Computed values

The (110) surface of ScZrRh2 (space group Fm-3m) (11.4 Å film) was studied in rev-vdW-DF2 (remark: doubtful: it includes the strain energy of another functional's geometry), where its surface energy γ equals 1.68 J/m².
Within PBEsol, the (110) surface plane of cubic ReK3H6 (space group Fm-3m) (slab thickness = 6.0 Å) is found to have a surface energy γ of 0.26 J/m².